Computed values

When In2Se5Y2 [P-3m1] is calculated with r2SCAN+rVV10, the contrast of the reflectance between polarisations at 1550 nm is 33 points.